According to DFT (r2SCAN), Sn2Ge3SiC2 [Pm] (remark: doubtful: the cell and its end members may not have kept one structure) has an energy relative to the composition-weighted average of Ge₅SiC₂ and Sn₅SiC₂ in their Pm forms of 11.16 meV atom⁻¹.